Crystal & Symmetry & Case & Method & Theoretical E_g [eV] & measured \\
\hline
BaAl4 & I4/mmm & -4.5% biaxial strain in the (100) plane & PBEsol & 0.00 & - \\
Pt4Se5Te3 & P3m1 & - & rev-vdW-DF2 & 0.00 & - \\
In₂ScAlN₄ & P3m1, no. 156 & - & LDA & 1.00 & - \\
PdNb₂S₃Se₃ & - & nanosheet & WC & 0.00 & - \\
RuPt & R-3m, no. 166 & biaxial ε_∥ = -0.5%, (0001) plane & LDA (VWN) & 0.00 & - \\
BaSrZr₂O₆ & P4/mmm, no. 123 & - & PBEsol & 3.23 & - \\
MoAl2 & I41/amd & +2% biaxial strain in the (001) plane & PBEsol & 0.00 & unstrained MoAl2 (phase not stated): band gap = 0 eV (metallic, no gap) \\
HfZrCoP & Pm, no. 6 & - & PBE & 0.00 & - \\
HfZrO₄ & Pmmn, no. 59 & biaxial ε_∥ = +2.4%, (001) plane & PBEsol & 3.68 & - \\
KLi₆BiO₆ & R-3m, no. 166 & under uniaxial strain of +0.5% in the [1-100] direction & GLLB-SC & 3.35 & - \\
PbSrHfZrO₆ & F-43m, no. 216 & - & PBE & 3.01 & - \\
beta-Si₃N₄ & - & [0001], [11-20] shear strain component = +2.25% & HSE06@PBE & 5.72 & unstrained Si3N4 (amorphous): band gap = 5.0 eV (stoichiometric) \\